- Al₂Mn₃B₂ (space group Cmmm, no. 65): PET-OMat-S (machine-learned potential) lowest optical phonon at the zone centre (negative if imaginary) 149.0 cm⁻¹
- FePdMnNi (space group C2/m): DFT (PBEsol) (remark: doubtful) magnetic moment 0.77 μB per atom
- Ag₆GeSO₈ (space group I4₁/amd, no. 141), Te_Ag defect (5-fold site), 1 out of 12: DFT (PBEsol) calculated gap between filled and empty levels 0.000 eV
- ordered InSbS₁.₅Te₁.₅ (space group Pm, no. 6), 2D sheet, 1 ML: r2SCAN+D3(BJ) formation energy -0.29 eV per atom
- ordered Ca₃Sn₀.₅Si₀.₅O (space group Pmma, no. 51): r2SCAN meta-GGA formation energy -1.73 eV per atom
- VTe₂H (space group R3m, no. 160), Nb_V defect, 1 out of 13: r2SCAN meta-GGA (remark: doubtful: it includes the strain energy of another functional's geometry) substitution energy -0.83 eV
- Sr2SbBr (space group R-3m): RS-DDH calculated widest gap near the Fermi level 1.766 eV, calculated gap between filled and empty levels 1.766 eV
- NiCaPN (space group P4/nmm, no. 129): DFT (PBEsol) elastic constant C33 275.6 GPa, elastic constant C44 77.39 GPa, Poisson's ratio (Hill average) 0.275, longitudinal speed of sound in a polycrystal 7.021 km/s, transverse speed of sound in a polycrystal 3.909 km/s, elastic Debye temperature 547.9 K